symmetric Σ5 [001] tilt grain boundary on the (310) plane of CsCl-type NiAl containing Cl in place of Al, GB solute coverage = 1.29 atoms nm⁻² | r²SCAN (remark: not checked against measurements) | segregation energy from the same sort of site in bulk NiAl (negative if bound) (most stable site): -2.09 eV